First-principles data

With r2SCAN+rVV10, we obtain for the etch step (*N)3Si(NH2) + HF(g) + NH3(g) → (*N)2SiF(NH2) + *NH + NH3(g) (HF breaking the Si-N back bond, with NH3 as the proton's relay) on a-Si3N4 surface at coverages of 4.3 nm⁻² for NH2 and 4.3 nm⁻² for NH (at the Si that starts bonded to N at 1.72, N at 1.75, N at 1.77 and N at 1.77 Å, whose 1.77 Å bond breaks, 1.16 nm² cell) (remark: one patch of a glass that a learned potential made; one site of one small amorphous model; the surface is metastable, as it has a lower form) a slab HOMO energy vs. vacuum before the reaction step of -4.52 eV and an energy of the lowest unoccupied state of the initial slab, referenced to vacuum of -0.78 eV.
Calculations on a Ga atom (bonded to 4 O at 1.80 to 1.91 Å) in amorphous mixed oxide of indium, gallium and zinc in the atomic proportions 1:3:6 (defect-free, quenched sample 1) with LAK on r2SCAN geometries (remark: such values missed their lab check; a learned potential made the glass) yield a ⁷¹Ga QCC (C_Q) of 16.3 MHz.
With PBE0-D3(BJ)//ωB97X-D3(BJ), we obtain for gas-phase negative ion formation via e⁻ + SOF4 → SOF3⁻ + F (remark: not checked against measurements) a thermochemical reaction threshold ΔE(0 K) of -0.59 eV.
With r2SCAN+rVV10, we obtain for a surface Cu atom (bonded to 9 Cu, and to Hf of the adsorbate; 0.2 Å below the adsorbate-free surface's top heavy atom) beside intact adsorbed HfCl4 on clean (111) surface of copper (coverage 1.14 per nm²) a shortest Cu-Cu bond distance of 2.40 Å, a largest bond length d(Cu–Cu) of 2.59 Å and a r(Cu_surf–Hf_ads) of 2.50 Å.
Calculations on a single P adatom on Ni(111) with transition-state theory on RPBE (remark: the same calculation in r2SCAN+rVV10 missed its lab check on barriers; only a scale, as the barrier is under 3 kT) yield a Γ_hop per path in the easiest direction at 400 °C of 3.1e+11 s⁻¹.
With LAK + Boltzmann transport with a constant mean free path, we obtain for gamma-ZrNiH3 (r2SCAN structure, axes a < c < b) (remark: the same calculation in r2SCAN missed its lab check; a component's sign depends on the scattering that is assumed) a normal Hall coefficient at 295 K (low field along a, negative for n-type conduction) of -0.627 ×10⁻¹⁰ m³/C, a weak-field ordinary Hall coefficient at 295 K with the magnetic field along the b axis of 1.33 ×10⁻¹⁰ m³/C, a low-field ordinary Hall coeff. (295 K, B ∥ c, n-type negative) of 2.04 ×10⁻¹⁰ m³/C and an ordinary RH at 295 K (low-field limit, directional average, negative if electron-like) of 0.914 ×10⁻¹⁰ m³/C.
With HSE06 on r2SCAN geometries, we obtain for a Ga atom (bonded to 4 O; 3.88 Å from the defect) at an O vacancy (charge 0; the missing O was bonded to 3 Ga; nearest metals Ga at 1.3 Å, Ga at 1.7 Å, Ga at 2.4 Å, Ga at 3.3 Å and Ga at 3.7 Å) in non-crystalline Ga2O3 (remark: such values missed their lab check; a learned potential made the glass) a ⁷¹Ga QCC (C_Q) of 22.0 MHz.
With r2SCAN+rVV10, we obtain for a surface Ru atom (bonded to 6 Al and 4 Ru, and to 2 I and Ti of the adsorbate; 0.4 Å above the adsorbate-free surface's top heavy atom) beside intact adsorbed TiI4 on clean (110) surface of RuAl (coverage 1.00 per nm²) (remark: partly dissociated, with a bond stretched by over 18%; at best metastable, as a reacted form is lower) a d_min(Ru–Al) of 2.58 Å, a max. Ru-Al bond distance of 2.89 Å, a shortest Ru-Ru bond distance of 2.94 Å, a largest bond length d(Ru–Ru) of 3.32 Å, a minimum substrate–adsorbate bond length d(Ru–I) of 2.76 Å and a d_max(Ru–I) to the adsorbate of 2.78 Å.